Computed values

[DFT (PBEsol)] HfTiSi [P-62m], (10-10) surface, 18.0 Å thin film: E_vac − E_F = 3.89 eV
[DFT (PBEsol)] cubic perovskite BaMoO3 [Pm-3m], La substituting for Ba, 1 in 8: DOS within ~0.4 eV of E_F = 0.383 states/eV per atom
[r2SCAN+D3(BJ)-ATM] Cu2CdGeSe3Te [Cm], Bi substituting for Te, 1 in 4: net μ_spin per cell = 0.926 μ_B, maximum spin magnetic moment on a single atom = 0.169 μ_B
[r2SCAN meta-GGA] NbWMo6 [P4/mmm], neutral W-on-Mo antisite (site 1 of 3), 32-atom simulation cell: DOS within ~0.4 eV of E_F = 0.473 states/eV per atom
[DFT-LDA] K2TaSnO6 [Fm-3m], Sb substitutional on Sn, 1/4 substitution: DOS within ~0.4 eV of E_F = 0.417 states/eV per atom
[HSE06 hybrid DFT] MgSnFeF6 [C2], (100) surface, 7.9 Å thin film: specific surface energy = 0.33 J m⁻²
[PET-OMAD-S (machine-learned potential)] In2Al5Sb7 [I-4m2], Cd substitutional on Al (site 3 of 3), 1/10 substitution: substitution energy = 0.60 eV
[HSE06 hybrid DFT] CuGa5Te8 [P-42m], neutral Ga monovacancy (site 2 of 2), 28-atom simulation cell: calculated maximum gap around the Fermi energy = 0.804 eV, calculated energy of the lowest unoccupied state relative to the highest occupied state = 0.000 eV
[r2SCAN meta-GGA] NiAuSn6 [C2/m], (100) surface, 9.4 Å thin film: DOS within ~0.2 eV of E_F = 0.355 states/eV per atom
[optB88-vdW] RhPd [P3m1], (11-20) surface, 8.1 Å thin film (remark: doubtful: it includes the strain energy of another functional's geometry): specific surface energy = 2.16 J m⁻²
[r2SCAN+SOC] Ca3Ag3As2Sb [P31m], Zn substitutional on Ag, 1/18 substitution: calculated energy of the lowest unoccupied state relative to the highest occupied state = 0.000 eV
[HSE06 hybrid DFT] Cd3Zn5S6Te2 [P3m1], I substituting for S (site 2 of 6), 1 in 18 (remark: doubtful: it includes the strain energy of another functional's geometry): substitution energy = 1.97 eV
[DFT-LDA] Mg2Si [Fm-3m], W substituting for Mg, 1 in 32 (remark: doubtful: it includes the strain energy of another functional's geometry): substitution energy = 2.87 eV
[r2SCAN meta-GGA] WCo5 [P-62m], Ta substituting for W, 1 in 6 (remark: doubtful): substitution energy = -0.59 eV
[r2SCAN meta-GGA] ordered Zn0.4Hg0.6Se0.2Te0.8 [C2]: atomic volume = 31.2 Å3/atom
[DFT (PBEsol)] Zr4InSiC2 [P-6m2]: DOS within ~0.4 eV of E_F = 0.356 states/eV per atom
[PET-OMat-S+D3(BJ) (machine-learned potential)] Sb2SeTe2 [P-1], Cl substituting for Se (6-fold site), 1 in 6: substitution energy = -0.66 eV
[r2SCAN+SOC] HfTiCu3 [P4/nmm], (100) surface, 9.5 Å thin film (remark: doubtful: it includes the strain energy of another functional's geometry): specific surface energy = 2.22 J m⁻²
[LAK] WCoPt2 [Cmcm]: DOS within ~0.4 eV of E_F = 0.659 states/eV per atom, spin polarisation in the vicinity of the Fermi level = -18.28 %, maximum spin magnetic moment on a single atom = 2.108 μ_B
[rev-vdW-DF2] Ta3Mo8 [C2/m], W substituting for Ta (site 2 of 2), 1 in 9 (remark: doubtful: it includes the strain energy of another functional's geometry): substitution energy = 0.46 eV
[r2SCAN meta-GGA] SnHfGe2O7 [C2], neutral F interstitial, 33-atom host supercell, chemical potentials taken from the elemental phases: formation enthalpy = -2.28 eV
[r2SCAN meta-GGA] BaAl2S4 [P4/nbm], neutral native Al interstitial, 28-atom simulation cell: net μ_spin per cell = 1 μ_B
[HSE06 hybrid DFT] Sc5Co2 [C2/c], (001) surface, 12.6 Å thin film: calculated bandgap = 0.00 eV
[r2SCAN+SOC] Sc2Pt5Zn [Pbam], (100) surface, 11.1 Å thin film (remark: doubtful: it includes the strain energy of another functional's geometry): specific surface energy = 2.11 J m⁻²